Calculated properties

Formula; System; Functional; Bader charge on a single O atom at 5.1 Å from the defect centre [e]; Average Bader charge of 3 Si atoms 5.2 Å from the defect center [e]
low quartz (SiO2); germanium–vacancy complex (Ge_{Si}–V_{O}), charge +2; r²SCAN; -1.62; 3.24